At the r2SCAN-L level, HfTaAl$_4$ in F$\bar{4}$3m, no. 216 shows an electronic DOS in a window of about ±0.4 eV centered on the Fermi energy of 0.462 states/eV per atom. At the evGW0@r2SCAN level, the W$_{V}$ defect in vanadium monoselenide (VSe) in Cmcm, no. 63 (1/16 substitution) shows a calculated largest spacing between adjacent energy levels near the Fermi level of 0.968 eV and a calculated gap between the highest occupied and lowest unoccupied levels of 0.968 eV. According to HSE06, tetragonal zircon BiVO4 in I41/amd has a Voigt–Reuss–Hill shear modulus of 39.50 GPa, an isotropic Young's modulus in the Voigt–Reuss–Hill (VRH) scheme of 107.2 GPa, a C11 of 200.6 GPa, a C12 of 47.38 GPa, a C13 of 92.10 GPa and a C33 of 296.0 GPa. At the HLE16 level, the neutral Sb$_{Mn}$ defect in LiMnSb in P4/nmm, no. 129 (24 atoms/cell) shows a total magnetic moment per cell of 3.994 Bohr magnetons and a largest local magnetic moment (spin contribution) of 4.415 Bohr magnetons. At the PBEsol level, a neutral N vacancy in CaZrN2 in R-3m (28-atom cell, from the pure elements) shows a defect formation energy of 3.30 eV. According to SOGGA11, the neutral Sb$_{P}$ defect (site 4 of 4) in Ga$_5$P$_4$Sb in Cm, no. 8 (vs. pure elements, 30 atoms/cell) has a defect formation energy of 0.92 eV. At the PBEsol level, the Pb$_{In}$ defect (site 4 of 6) in In$_6$AlSb$_7$ in Cm, no. 8 (1/18 substitution) (remark: doubtful) shows a total magnetic moment per cell of 0.347 Bohr magnetons and a largest local magnetic moment (spin contribution) of 0.030 Bohr magnetons. At the PBEsol level, the P$_{S}$ defect (next to 4 Cd) in MgCd$_4$S$_2$Se$_3$ in Cm, no. 8 (1/6 substitution) shows a substitution energy E$_{sub}$ of 2.24 eV. At the PBEsol level, Ti$_2$VSi$_2$(100) surface in P4/mbm, no. 127 (thickness t = 9.6 Å) shows an electron work function of 4.09 eV. At the HSE06 level, Si substituting for P (3-fold site) in CsCdInP2 in C2/m (1 in 12) shows a substitution energy E$_{sub}$ of 2.22 eV. At the mBEEF level, AuCu$_5$(010) surface in Cmmm, no. 65 (thickness t = 11.0 Å) (remark: doubtful: it includes the strain energy of another functional's geometry) shows a surface energy γ of 1.48 J/m2. According to LDA, the neutral V$_{Ga}$ defect (next to 2 N) in InGa$_2$N$_2$As in Imm2, no. 44 (30 atoms/cell) has an electronic DOS in a window of about ±0.4 eV centered on the Fermi energy of 0.103 states/eV per atom. According to MACE-MPA-0 (machine-learned potential), Co$_2$Sb$_2$TeS in P2$_1$, no. 4 has a B$_0$ of 101 GPa. According to r2SCAN+D3(BJ)-ATM, Zr2V2Cu3AgGa8 in Fmm2 (remark: doubtful: it includes the strain energy of another functional's geometry) has a ΔH$_{mix}$ relative to ZrVCu$_2$Ga$_4$ (P4mm) and ZrVAg$_2$Ga$_4$ (P4mm) of 24.50 meV/atom. According to PBEsol, the Ge$_{Sn}$ defect (8-fold site) in Y$_2$Sc$_4$Sn$_3$O$_2$ in I4/mmm, no. 139 (1/9 substitution) (remark: doubtful: it relaxed to a cell whose proportions differ from the given one's by over 8%) has a substitution energy E$_{sub}$ of -0.50 eV. According to HISS, the (11-20) surface of HgZn2S2Se in R3m (3.9 Å film) has a CBM depth below vacuum of 3.29 eV. According to r2SCAN+SOC, the Hf$_{Sc}$ defect (site 1 of 3) in Sc$_5$SiS$_5$ in C2/m, no. 12 (1/20 substitution) (remark: doubtful: it includes the strain energy of another functional's geometry) has a substitution energy E$_{sub}$ of 0.80 eV. According to r²SCAN, Pb$_3$SnSe$_2$Te$_2$(010) surface in Cm, no. 8 (thickness t = 6.6 Å) has a CBM depth below vacuum of 3.90 eV. At the PBEsol level, SrMgZn$_2$Ge$_2$(11$\bar{2}$0) surface in P$\bar{3}$m1, no. 164 (thickness t = 4.3 Å) shows an electronic DOS in a window of about ±0.2 eV centered on the Fermi energy of 0.175 states/eV per atom. At the HSE06 level, Ti$_2$NbIn in Fm$\bar{3}$m, no. 225 (remark: doubtful: it includes the strain energy of another functional's geometry) shows a formation energy of -0.11 eV/atom. According to PBEsol, Co$_4$NiAl$_5$ in P4/mmm, no. 123 has a C33 of 224.2 GPa, a C44 of 148.7 GPa, a Poisson's ratio (Voigt–Reuss–Hill average) of 0.281, an aggregate compressional wave velocity V$_P$ of 7.121 km s⁻¹, a v$_t$ (polycrystal) of 3.933 km s⁻¹ and a Θ$_D$ (elastic) of 580.4 K. At the PET-OMat-S (machine-learned potential) level, Nb$_4$WSi$_3$(101) surface in I4/mcm, no. 140 (thickness t = 6.7 Å) shows a surface energy γ of 2.26 J/m2. At the rev-vdW-DF2 level, Pd$_3$In in Pm$\bar{3}$m, no. 221 shows an electronic DOS in a window of about ±0.4 eV centered on the Fermi energy of 0.755 states/eV per atom. According to HSE06, Sc6PtSe2 in P-62m has an electronic DOS in a window of about ±0.4 eV centered on the Fermi energy of 0.745 states/eV per atom. According to r2SCAN+SOC, Hf substituting for Ti (14-fold site) in Ti4Ru5Al in P4/mmm (12.5% Hf) has an electronic DOS in a window of about ±0.4 eV centered on the Fermi energy of 0.279 states/eV per atom. At the HSE06 level, a (11-20) film of Ni2Ga2Al (about 8 Å thick (on the ordered crystal's own axes), with Sn for the outermost Al) shows an electronic DOS in a window of about ±0.2 eV centered on the Fermi energy of 0.313 states/eV per atom. At the HSE06 level, GaMoO$_4$F(100) surface in P4/nmm, no. 129 (thickness t = 16.9 Å) shows a CBM depth below vacuum of 4.65 eV. At the PBEsol level, IrCoPtAl(110) surface in P4mm, no. 99 (thickness t = 3.9 Å) shows a surface energy γ of 2.31 J/m2. According to PBEsol+DMFT, the Bi$_{As}$ defect in CaMn$_2$As$_2$ in P$\bar{3}$m1, no. 164 (1/12 substitution) has a largest persistent d-electron local moment in the paramagnet of 4.669 Bohr magnetons and a largest instantaneous d-shell magnetic moment of 4.705 Bohr magnetons. At the LDA level, the (11-20) surface of InCrO2 in R-3m (4.5 Å film) shows a net magnetic moment μ of 0.72 μB per atom. According to r2SCAN+SOC, ZrNbTaAu$_2$ in Cmcm, no. 63 has an electronic DOS in a window of about ±0.4 eV centered on the Fermi energy of 0.689 states/eV per atom. At the LDA level, Sn substituting for Mg in SrMgAu2Ga2 in P-3m1 (1 in 9) (remark: doubtful: it includes the strain energy of another functional's geometry) shows a substitution energy E$_{sub}$ of 1.21 eV.